First-principles data

Calculations on lanthanum aluminum carbide (La3AlC) in Pm-3m with PBEsol yield a density of states within about 0.4 eV of the Fermi level of 0.821 states/eV per atom.

With LDA, we obtain for NNi2OZr6 in C2/m a density of states within about 0.4 eV of the Fermi level of 0.641 states/eV per atom.